{"compound": "diamond cubic Si", "space_group": "Fd3̄m, no. 227", "system": "Coᵢ-C_Si complex, charge 0, spin 1/2, about C2v symmetry, nucleus: Co with 9 Si at 2.34 to 2.66 Å, part of the defect and with the most spin", "method": "HSE06", "net spin on the atom (in its Voronoi cell) [electrons]": 1.136, "net s spin on the atom (in its PAW sphere) [electrons]": 0.001, "net p spin on the atom (in its PAW sphere) [electrons]": -0.004, "net d spin on the atom (in its PAW sphere) [electrons]": 1.156}